Computed values

Within DFT-r2SCAN, the magnesium lanthanum silver silicide MgLaAgSi2 in #119 is found to have a cell parameter a of 4.312 Å and a lattice parameter c of 10.98 Å. Within DFT-r2SCAN, the calcium iridium silicide Ca3Ir4Si4 in #121 is found to have a cell parameter a of 7.424 Å and a lattice parameter c of 7.417 Å. the lanthanum copper gallium germanide LaCu2GaGe in #129 was studied in DFT-r2SCAN, where its cell parameter a equals 4.217 Å and its lattice parameter c equals 10.18 Å. Within DFT-r2SCAN, the iridium silicide Ir3Si7 in #229 is found to have a cell parameter a of 8.390 Å. Within DFT-r2SCAN, Ga substituting for Pt in ZrPt2Ag in I4/mmm (1 in 16) is found to have a cell parameter a of 4.100 Å, a lattice parameter c of 8.012 Å, a ⟨d_NN⟩ (dopant site, 12-fold coordination) of 2.875 Å and a relative change in volume per atom of 0.258 %. Within DFT-r2SCAN, InSnSb in P63mc is found to have a cell parameter a of 4.297 Å and a lattice parameter c of 11.23 Å. Ca substituting for Sr (CaSr) (site 1 of 2) in lithium strontium ruthenium oxide LiSr3Ru2O9 in #147 (sublattice concentration 1/9) was studied in DFT-r2SCAN, where its cell parameter a equals 5.503 Å, its lattice parameter c equals 6.771 Å and its relative change in volume per atom equals -0.594 %. Within DFT-r2SCAN, Ti substituting for Nb (Ti_Nb) (next to 4 Nb and 12 V) in Nb3V8Mo intermetallic in #156 (sublattice concentration 1/9) is found to have a cell parameter a of 5.052 Å, a lattice parameter c of 8.035 Å, a ⟨d_NN⟩ (dopant site, 16-fold coordination) of 2.969 Å and a relative change in volume per atom of -0.283 %. Within DFT-HSE06, Sb substituting for Te (SbTe) in potassium mercury telluride K2HgTe2 in #72 (sublattice concentration 1/12) is found to have a cell parameter a of 7.389 Å, a lattice parameter b of 14.33 Å, a lattice parameter c of 7.448 Å, a ⟨d_NN⟩ (dopant site, 2-fold coordination) of 2.785 Å and a relative change in volume per atom of 0.225 %. Within DFT-r2SCAN, Tl substituting for In (TlIn) in indium gallium aluminum phosphide InGaAlP3 in #4 (sublattice concentration 1/8) is found to have a cell parameter a of 3.951 Å, a lattice parameter b of 6.518 Å, a lattice parameter c of 10.48 Å, a ⟨d_NN⟩ (dopant site, 4-fold coordination) of 2.582 Å and a relative change in volume per atom of 0.233 %. Ge substituting for C (site 2 of 2) in Ti4C3O in Cmmm (1 in 12) was studied in DFT-r2SCAN, where its cell parameter a equals 6.211 Å, its lattice parameter b equals 8.749 Å, its lattice parameter c equals 3.078 Å, its ⟨d_NN⟩ (dopant site, 6-fold coordination) equals 2.358 Å and its relative change in volume per atom equals 4.316 %. Within DFT-HSE06, the potassium copper sulfide KCuS in #62 is found to have a cell parameter a of 10.76 Å, a lattice parameter b of 5.371 Å and a lattice parameter c of 6.295 Å. Within DFT-r2SCAN, Co substituting for Rh (CoRh) (site 4 of 5) in Rh10GeAs4 in #12 (sublattice concentration 1/30) is found to have a cell parameter a of 6.961 Å, a lattice parameter b of 4.018 Å, a lattice parameter c of 16.57 Å, a ⟨d_NN⟩ (dopant site, 4-fold coordination) of 2.411 Å and a relative change in volume per atom of -0.488 %. Te substituting for S (TeS) in ordered Ba0.5Sr0.5SO4 in #164 (sublattice concentration 1/6) was studied in DFT-HSE06, where its cell parameter a equals 5.530 Å, its lattice parameter c equals 8.031 Å, its ⟨d_NN⟩ (dopant site, 4-fold coordination) equals 1.802 Å and its relative change in volume per atom equals 3.652 %. Pb substituting for In (PbIn) in titanium indium nitride Ti6In2N in #123 (sublattice concentration 1/8) was studied in DFT-r2SCAN, where its cell parameter a equals 4.171 Å, its lattice parameter c equals 8.349 Å, its ⟨d_NN⟩ (dopant site, 12-fold coordination) equals 2.971 Å and its relative change in volume per atom equals 0.314 %. the titanium aluminum carbide Ti2AlC in #160 was studied in DFT-r2SCAN, where its cell parameter a equals 3.049 Å and its lattice parameter c equals 20.67 Å.